crystal, symmetry, theory, plasma frequency [eV], RMS Fermi velocity [×10⁵ m/s], interconnect figure of merit ρλ [×10⁻¹⁶ Ω m²], lowest Drude plasma frequency [eV], "ωp,max [eV]", ρλ along the most favorable axis [×10⁻¹⁶ Ω m²]
Ba2Rh3Ir2B4, Fmmm, r²SCAN, 3.00, 3.47, 21.4, 2.62, 3.25, 18.6
La4In2S, C2/m, r²SCAN, 1.91, 2.33, 33.3, 1.15, 2.76, 16.8